First-principles data

crystal & case & method & result \\
\hline
H-passivated Si(110) (one H per top-layer Si) & recoil ejection of SiH from the surface, SiH with 3 Si-Si bonds to the surface given 10.53 eV of translational energy straight out along the normal, its Si starting 1.22 Å under the highest atom, single run in a 1.25 nm² cell at 0 K & r2SCAN molecular dynamics & E$_{kin}$,⊥(SiH) at t = 76.14 fs 0.83 eV; E$_{kin}$,⊥(SiH) at t = 98.74 fs 0.54 eV \\
α-cristobalite SiO2(101) with 4.9 Si-H per nm² & recoil ejection of SiH from the surface, single 23.13 eV recoil event, entire SiH fragment knocked perpendicularly away from the surface, initially held by 3 Si–O bonds with its Si atom 1.35 Å lower than the highest atom, lateral cell area 1.63 nm², 0 K & r2SCAN molecular dynamics & E$_{kin}$,⊥(SiH) at t = 4.42 fs 20.06 eV; E$_{kin}$,⊥(SiH) at t = 9.01 fs 14.37 eV; E$_{kin}$,⊥(SiH) at t = 14.61 fs 8.97 eV; E$_{kin}$,⊥(SiH) at t = 21.82 fs 5.71 eV; E$_{kin}$,⊥(SiH) at t = 30.76 fs 3.96 eV; E$_{kin}$,⊥(SiH) at t = 42.21 fs 2.50 eV \\